DFT results

With HSE06 on r²SCAN+rVV10 geometries, we obtain for perovskite BaTiO3 with 2 Ca for Ba in 8 formula units (one quasi-random cell, stress-free) (remark: not checked against measurements; the perovskite cell's tilts and polarity may come from its cation order) a total energy minus the combined energy of 0.75 BaTiO3 and 0.25 CaTiO3, each in the perovskite structure of 91.7 meV per formula unit.